First-principles data

When Pd₃Cd₂ (I4/mmm) is calculated with PBEsol+DMFT, the largest lasting moment of a d shell in the paramagnet is 0.006 μB, the largest instantaneous moment of a d shell is 0.505 μB and the mass enhancement of the quasiparticles is 1.008. When VAu₂ (Cmcm) is calculated with PBEsol+DMFT, the largest lasting moment of a d shell in the paramagnet is 2.308 μB and the largest instantaneous moment of a d shell is 2.784 μB. When RhCu₅ (P2/m) is calculated with PBEsol+DMFT, the largest lasting moment of a d shell in the paramagnet is 0.086 μB, the largest instantaneous moment of a d shell is 1.100 μB and the mass enhancement of the quasiparticles is 1.086. We ran PBEsol+DMFT on Mn₄STe₃ (R3m) (at the lattice parameters of Zn₄STe₃) and found that its largest lasting moment of a d shell in the paramagnet is 4.778 μB and its largest instantaneous moment of a d shell is 4.801 μB.